First-principles data

DD-r2SCAN predicts that a pair made of substitutional C on the O site and substitutional W on the Hf site in HfZrO4 (hafnium zirconate) (space group Pc, monoclinic) (atomically ordered alloy, global-minimum geometry for each charge state q) (remark: the supercell may bias an open shell's anisotropy; not checked against measurements) has a dE_f/dε_∥ ((001) biaxial strain, tension positive, charge state -1, E_F = E_VBM) of -81 meV/% and a strain sensitivity of the charged-state formation energy at the VBM, q = -1, uniaxial tensile stress along [100], signed per unit tensile strain of -9 meV/%.

DD-r2SCAN gives Hf on Al's site next to interstitial H in α-Al2O3 (space group R-3c) (in its lowest form at each charge) (remark: the supercell may bias an open shell's anisotropy; not checked against measurements) a dE_f/dε_∥ ((001) biaxial strain, tension positive, charge state -1, E_F = E_VBM) of -625 meV/%, a dE_f/dε for uniaxial stress ∥ [100] (ε > 0 in tension, q = -1, E_F = E_VBM, min. over orientations) of -242 meV/% and a maximum strain derivative of the defect formation energy over orientations, uniaxial tension along [100], charge state -1, Fermi level at the VBM of -206 meV/%.

DFT-r2SCAN predicts that Ga on Mg's site next to Ti on Mg's site in MgO (space group Fm-3m) (in its lowest form at each charge) (remark: the pair may not be bound; the supercell may bias an open shell's anisotropy; not checked against measurements) has a (dE_f/dε_∥)_min over orientations, (001) biaxial strain, tension positive, q = +2, E_F = E_VBM of -75 meV/%, a max. slope of formation energy vs. (001) biaxial tensile strain across orientational variants of the defect, q = +2, E_F = VBM of -37 meV/%, a dE_f/dε for uniaxial stress ∥ [110] (ε > 0 in tension, q = +2, E_F = E_VBM, min. over orientations) of -40 meV/% and a maximum strain derivative of the defect formation energy over orientations, uniaxial tension along [110], charge state +2, Fermi level at the VBM of -18 meV/%.

DD-r2SCAN predicts that a pair made of substitutional Ge on the Si site and a N vacancy in β-trisilicon tetranitride (charge-state-specific ground-state geometry) (remark: the supercell may bias an open shell's anisotropy; not checked against measurements) has a formation energy sensitivity to equibiaxial tensile strain in the (001) plane for the defect with charge 0, ∂E_form/∂ε of -28 meV/%, a dE_f/dε for uniaxial stress ∥ [100] (ε > 0 in tension, q = 0, min. over orientations) of -125 meV/% and a strain derivative of the defect formation energy for uniaxial stress along [100] (tensile strain positive), charge state 0, maximum over defect orientations of 65 meV/%.

DFT-r2SCAN predicts that a pair made of substitutional Ba on the Hf site and substitutional Nb on the Hf site in monoclinic hafnium dioxide (charge-state-specific ground-state geometry) (remark: the supercell may bias an open shell's anisotropy; not checked against measurements) has a dE_f/dε_∥ ((001) biaxial strain, tension positive, charge state -2, E_F = E_VBM) of -416 meV/% and a strain sensitivity of the charged-state formation energy at the VBM, q = -2, uniaxial tensile stress along [100], signed per unit tensile strain of -192 meV/%.

DD-r2SCAN predicts that Cl on O's site next to Nb on Zr's site in monoclinic ZrO2 (space group P21/c) (in its lowest form at each charge) (remark: the supercell may bias an open shell's anisotropy; not checked against measurements) has a dE_f/dε_∥ ((001) biaxial strain, tension positive, charge state +1, E_F = E_VBM) of -186 meV/% and a strain sensitivity of the charged-state formation energy at the VBM, q = +1, uniaxial tensile stress along [100], signed per unit tensile strain of 45 meV/%.

HSEsol gives a pair made of substitutional Ga on the Sn site and substitutional Ta on the Sn site in tetragonal rutile tin(IV) oxide (charge-state-specific ground-state geometry) (remark: the supercell may bias an open shell's anisotropy; not checked against measurements) a dE_f/dε_∥ ((001) biaxial strain, tension positive, charge state +1, E_F = E_VBM) of 61 meV/% and a strain sensitivity of the charged-state formation energy at the VBM, q = +1, uniaxial tensile stress along [100], signed per unit tensile strain of 12 meV/%.